First-principles data

AuCu5Sn6 (space group P-3m1), +3% isotropic strain within the (10-10) plane / PBEsol (remark: doubtful) / largest Cu–ligand distance in the first coordination shell 2.750 angstrom
Cu4InGa3O8 (space group C2/m), -0.8% biaxial strain in the (001) plane / LDA / largest Cu–ligand distance in the first coordination shell 1.815 angstrom / lattice strain perpendicular to the (001) planes 0.932 %
CuGe3Te4 (space group Cmmm), pressure: 4 GPa / PBE / largest Cu–ligand distance in the first coordination shell 2.796 angstrom / ΔV/V -6.274 %
CuGaCl4 (space group Cmmm), at 2 GPa / PBEsol / largest Cu–ligand distance in the first coordination shell 2.356 angstrom / ΔV/V -5.642 %
TiCu (space group Amm2) / r2SCAN / largest Cu–ligand distance in the first coordination shell 2.850 angstrom
CuCo2AlO4 (space group C2/m), pressure: 12 GPa / PBE / largest Cu–ligand distance in the first coordination shell 1.884 angstrom / ΔV/V -6.017 %
Cu2H2OS (space group Pm) / PBE (remark: doubtful) / largest Cu–ligand distance in the first coordination shell 2.338 angstrom
Cu5CoSn2 (space group Pmm2), pressure: 2.5 GPa / PBE / largest Cu–ligand distance in the first coordination shell 3.005 angstrom / ΔV/V -1.999 %
Ba2LaCu3O7 (space group Pmmm), -3% uniaxial strain along [001] / PBE / largest Cu–ligand distance in the first coordination shell 2.122 angstrom / ⟨ε_⊥⟩ 0.711 %
VCuCl2F (space group C2/m), at 4.5 GPa / r2SCAN / largest Cu–ligand distance in the first coordination shell 2.374 angstrom / ΔV/V -7.384 %
ordered CuIn0.75Al0.25O2 (space group C2/m), +0.75% isotropic strain within the (001) plane / PBEsol / largest Cu–ligand distance in the first coordination shell 1.872 angstrom / lattice strain perpendicular to the (001) planes -0.754 %
In2CuSn (space group C2/m), pressure: 1 GPa / PBEsol / largest Cu–ligand distance in the first coordination shell 2.695 angstrom / ΔV/V -1.596 %
Pt2NiAg2Cu7 (space group Pmmm) / PBEsol / largest Cu–ligand distance in the first coordination shell 2.751 angstrom
CuInW2O8 (space group C2/c), -0.5% isotropic strain within the (001) plane / PBEsol / largest Cu–ligand distance in the first coordination shell 2.294 angstrom / lattice strain perpendicular to the (001) planes 0.380 %
CuCo2O2S2 (space group Imma) / PBEsol / largest Cu–ligand distance in the first coordination shell 2.235 angstrom
PtAgCuAl (space group Pmmm), uniaxially strained by +3.6% along [001] / PBE / largest Cu–ligand distance in the first coordination shell 2.917 angstrom / ⟨ε_⊥⟩ -1.117 %
Ag2CuSn (space group Pmn21), at 12 GPa / PBEsol / largest Cu–ligand distance in the first coordination shell 2.839 angstrom / ΔV/V -8.361 %
TiNbCu4 (space group Amm2) / r2SCAN / largest Cu–ligand distance in the first coordination shell 2.902 angstrom
CuCrHfSe4 (space group P2/m), uniaxially strained by +1% along [001] / PBEsol / largest Cu–ligand distance in the first coordination shell 2.649 angstrom / ⟨ε_⊥⟩ -0.292 %
mohite (dicopper tin trisulfide), +2% isotropic strain within the (001) plane / PBEsol / largest Cu–ligand distance in the first coordination shell 2.325 angstrom / lattice strain perpendicular to the (001) planes -1.571 %
Cu3CSe (space group Amm2), uniaxially strained by +0.8% along [010] / PBE / largest Cu–ligand distance in the first coordination shell 2.065 angstrom / ⟨ε_⊥⟩ -0.332 %
Ni2AgCu3 (space group Pm), -1.2% isotropic strain within the (001) plane / PBEsol / largest Cu–ligand distance in the first coordination shell 2.708 angstrom / lattice strain perpendicular to the (001) planes 0.929 %
K2CuAs (space group Cmcm), pressure: 1.5 GPa / PBE / largest Cu–ligand distance in the first coordination shell 2.345 angstrom / ΔV/V -6.131 %
AgCu2Sn (space group Pmn21), -1% biaxial strain in the (001) plane / PBEsol / largest Cu–ligand distance in the first coordination shell 3.037 angstrom / lattice strain perpendicular to the (001) planes 1.239 %
InCuO (space group P2/c), uniaxially strained by +3% along [100] / PBEsol / largest Cu–ligand distance in the first coordination shell 1.810 angstrom
Re2FeCu (space group Pmm2), uniaxially strained by -3.6% along [001] / PBE / largest Cu–ligand distance in the first coordination shell 2.730 angstrom / ⟨ε_⊥⟩ 1.242 %
BaCuF4 (space group Cmc21), -3% uniaxial strain along [001] / PBEsol / largest Cu–ligand distance in the first coordination shell 2.206 angstrom / ⟨ε_⊥⟩ 1.102 %
CuGaAsBr (space group I2_12_12_1) / PBE / largest Cu–ligand distance in the first coordination shell 2.648 angstrom
Cu2NiSn (space group Amm2), +2% biaxial strain in the (001) plane / PBEsol / largest Cu–ligand distance in the first coordination shell 3.010 angstrom / lattice strain perpendicular to the (001) planes -2.060 %
CuMn2BiSe4 (space group Cm), uniaxially strained by -1% along [010] / PBEsol / largest Cu–ligand distance in the first coordination shell 2.429 angstrom / ⟨ε_⊥⟩ 0.349 %
Ni3Ag2CuSn2 (space group Pm), +1% isotropic strain within the (010) plane / PBEsol / largest Cu–ligand distance in the first coordination shell 2.835 angstrom / lattice strain perpendicular to the (010) planes -0.964 %
Cu3Al2 (space group C2/m), +1% isotropic strain within the (001) plane / PBEsol / largest Cu–ligand distance in the first coordination shell 3.251 angstrom